DFT-r2SCAN gives a MnGaGe(100) slab (P4/nmm, no. 129) (film thickness 3.9 Å) (remark: doubtful: it includes the strain energy of another functional's geometry) a surface energy of 1.01 J m-2. DFT-PBE predicts that a Fe2CoPd(110) slab (P4/mmm, no. 123) (film thickness 7.6 Å) (remark: doubtful: it includes the strain energy of another functional's geometry) has a surface energy of 1.98 J m-2. PET-MAD-S 1.6 (machine-learned potential) gives the (0001) surface of β-Si3N4 (P63/m) (7.3 Å film) a surface energy of 3.00 J m-2. Measurements on Si3N4 (phase not stated) find a mean surface energy of 1.8 J/m² (powder, clean, not oxidised). r²SCAN+D4 gives a hexagonal Rb3Sb(0001) slab (P6_3/mmc, no. 194) (film thickness 22.3 Å) (remark: doubtful: it includes the strain energy of another functional's geometry) a surface energy of 0.19 J m-2. DFT-PBEsol predicts that the (010) surface of AlTaO4 (Pbcn) (11.3 Å film) has a surface energy of 1.33 J m-2. DFT-PBE predicts that a body-centered cubic V(110) slab (film thickness 8.5 Å) has a surface energy of 2.36 J m-2. Experimentally, V (bcc, Im-3m) has a mean surface energy of 2.5 J/m². PW91 predicts that an ordered Hf0.5Ti0.5O2(110) slab (I4_1md, no. 109) (film thickness 9.4 Å) (remark: doubtful: it includes the strain energy of another functional's geometry) has a surface energy of 0.97 J m-2. DFT-PBEsol gives a B20 PtAl(110) slab (film thickness 6.9 Å) a surface energy of 1.98 J m-2. DFT (LDA) predicts that the (11-20) surface of CdMgS2 (P3m1) (6.1 Å film) (remark: doubtful: it includes the strain energy of another functional's geometry) has a surface energy of 0.68 J m-2. PET-OMat-S (machine-learned potential) gives the (111) surface of Ir2P (Fm-3m) (9.7 Å film) a surface energy of 1.92 J m-2. DFT-PBE predicts that a CoNiAs2(11-20) slab (P-3m1, no. 164) (film thickness 7.2 Å) has a surface energy of 0.98 J m-2. MACE-MPA-0 (machine-learned potential) predicts that the (010) surface of ZrTiO4 (P21/m) (3.6 Å film) has a surface energy of 0.49 J m-2. PW91 gives a PtNiGe2(010) slab (Pmn2_1, no. 31) (film thickness 5.6 Å) (remark: doubtful: it includes the strain energy of another functional's geometry) a surface energy of 1.21 J m-2. r²SCAN+rVV10 gives the (001) surface of FeRu (Fd-3m) (5.5 Å film) (remark: not the ground state; doubtful: it includes the strain energy of another functional's geometry) a surface energy of 2.95 J m-2. MACE-MPA-0 (machine-learned potential) predicts that a MnSb(10-10) slab (P6_3/mmc, no. 194) (film thickness 6.9 Å) has a surface energy of 0.68 J m-2. MACE-MPA-0 (machine-learned potential) gives a NbMnGe4(100) slab (C2/m, no. 12) (film thickness 16.8 Å) a surface energy of 0.78 J m-2. DFT-PBE predicts that a LaIrSi3(100) slab (I4mm, no. 107) (film thickness 8.6 Å) has a surface energy of 1.22 J m-2. DFT-PBE predicts that a Na3Ag2Cl5(010) slab (Immm, no. 71) (film thickness 8.3 Å) (remark: doubtful: it includes the strain energy of another functional's geometry) has a surface energy of 0.12 J m-2. MACE-MPA-0+D3(BJ) (machine-learned potential) predicts that the (11-20) surface of 15R-ZnS (R3m) (3.8 Å film) has a surface energy of 0.57 J m-2. SevenNet-0 (machine-learned potential) predicts that the (110) surface of AlSb (F-43m) (19.8 Å film) has a surface energy of 0.46 J m-2. RPBE gives a zinc blende BSb(110) slab (film thickness 7.4 Å) a surface energy of 1.05 J m-2. DFT-PBEsol gives the (010) surface of VCoSi (Pnma) (7.0 Å film) a surface energy of 3.34 J m-2. DFT (LDA) predicts that an ordered W0.25Mo0.75(0001) slab (R-3m, no. 166) (film thickness 5.4 Å) (remark: doubtful: it includes the strain energy of another functional's geometry) has a surface energy of 3.63 J m-2. SevenNet-0 (machine-learned potential) gives a KO3Cl phase II(11-20) slab (film thickness 11.4 Å) a surface energy of 0.12 J m-2.